DFT results

a-InGaZnO₄, O atom (bonded to 1 Ga and 3 Zn; 2.77 Å from the defect) at an O vacancy holding one H (charge +1; as H on metal; the missing O was bonded to 3 In and 1 Zn; nearest metals Zn at 1.9 Å, In at 2.0 Å, In at 2.4 Å, In at 2.4 Å and Ga at 3.5 Å) | LAK on r2SCAN geometries (remark: such values missed their lab check; a learned potential made the glass) | electric quadrupole coupling constant C_Q of the O-17 nucleus -3.20 MHz